Computed values

| compound | case | functional | remark | ¹⁷O QCC (C_Q) [MHz] | EFG tensor asymmetry |
|---|---|---|---|---|---|
| low-density amorphous InGaZnO$_4$ (4.75 g/cm³) | O atom (neighbours Ga at 1.86 Å (which has 3 O), Zn at 1.95 Å (4 O), In at 2.16 Å (5 O); 2.8 Å from the defect) at an O vacancy holding two H (charge 0; as two H on metals; the missing O was bonded to 2 In, 1 Ga and 1 Zn; nearest metals Zn at 2.0 Å, Ga at 2.4 Å, In at 2.5 Å, In at 2.5 Å and Ga at 3.3 Å) | LAK on r2SCAN geometries | such values missed their lab check; a learned potential made the glass; the sign means little, as η is near 1 | -2.35 | 0.95 |